First-principles data

- MgCuIn2 (space group P4mm, #99): r2SCAN meta-GGA electronic DOS at the Fermi energy 0.41 per eV per atom
- Y4Rh2CuGa (space group P4/mmm, #123): r2SCAN meta-GGA electronic DOS at the Fermi energy 0.60 per eV per atom
- Cr2FePd8 (space group C2/m, #12): r2SCAN meta-GGA electronic DOS at the Fermi energy 0.79 per eV per atom
- Sr3PtAu (space group P21/c, #14): r2SCAN meta-GGA electronic DOS at the Fermi energy 0.51 per eV per atom
- PtS-type platinum monoxide: r2SCAN meta-GGA electronic DOS at the Fermi energy 0.12 per eV per atom
- HfPt8Cu2 (space group C2/m, #12): r2SCAN meta-GGA electronic DOS at the Fermi energy 0.73 per eV per atom
- CoNiAs (space group Amm2): r2SCAN meta-GGA electronic DOS at the Fermi energy 0.34 per eV per atom
- Rh5ZnGa4 (space group P4/mmm, #123): r2SCAN meta-GGA electronic DOS at the Fermi energy 0.18 per eV per atom
- TiNi7 (space group P-6m2): r2SCAN meta-GGA electronic DOS at the Fermi energy 1.48 per eV per atom
- In7Ga5 (space group Pmm2, #25): r2SCAN meta-GGA electronic DOS at the Fermi energy 0.42 per eV per atom
- Hf2MnPt (space group P4/mmm, #123): r2SCAN meta-GGA electronic DOS at the Fermi energy 0.80 per eV per atom
- LaRhPdAl2 (space group P4/nmm, #129): r2SCAN meta-GGA electronic DOS at the Fermi energy 0.50 per eV per atom